LuBeGe [P-6m2], (0001) surface by r²SCAN → surface energy 2.00 J/m2
Co2 Ge3 Sc3 [Cmcm, orthorhombic], (010) face by r2SCAN+rVV10 → surface energy 1.36 J/m2
fluorite HfO2, (331) face by r²SCAN → surface energy 1.29 J/m2
As2 K2 Si1 [Ibam, orthorhombic], (130) face by r2SCAN+rVV10 → surface energy 0.34 J/m2
L12 MgAg3 [Pm-3m], (100) surface by r²SCAN → surface energy 1.00 J/m2
C3 N1 Ta6 [R3, rhombohedral], (10-14) face by r2SCAN+rVV10 → surface energy 3.25 J/m2
Mn1 Pt2 [I41/amd, tetragonal], (116) face by r²SCAN → surface energy 1.76 J/m2
Ba3 Ir1 O6 [C2/m, monoclinic], (110) face by r²SCAN (remark: perhaps lowered by a distortion) → surface energy 0.80 J/m2
Cd1 Pd3 Zr2 [P4/mmm, tetragonal], (103) face by r²SCAN → surface energy 1.36 J/m2
N1 Pa1 [Fm-3m, cubic], (311) face by r2SCAN+rVV10 → surface energy 2.50 J/m2
Al1 Fe3 Nb2 [P63/mmc, hexagonal], (11-22) face by r²SCAN → surface energy 2.52 J/m2
ordered Mg2In2.5Al0.5 [P4/m, tetragonal], (201) face by r²SCAN → surface energy 0.57 J/m2